Formula & Space group & Case & Theory & Result \\
\hline
CoAuAgSn2 & P3m1 & - & PBEsol+DMFT & maximum PM-phase persistent d-shell moment 0.238 Bohr magnetons; maximum instantaneous local moment of a d shell 1.404 Bohr magnetons; m*/m$_{band}$ 1.378 \\
tetragonal Cr$_{8}$N(100) & P4$_{2}$/mnm & 16.5 Å film & HSE12 & calculated band-gap energy 0.00 eV \\
Fe4PtPd3 & Pmma & neutral Pd vacancy (site 2 of 3), 32-atom cell & DFT-PBEsol & electronic density of states near the Fermi level (within about 0.4 eV) 0.834 states/eV per atom; DOS spin polarization near E$_{F}$ -55.84 %; net spin magnetic moment per cell 51.2 Bohr magnetons; largest local spin magnetic moment μ$_{spin}$ 2.963 Bohr magnetons \\
tetragonal YbHCl & P4/nmm & - & hybrid DFT (HSE06) & average volume per atom 17.1 Å³ per atom \\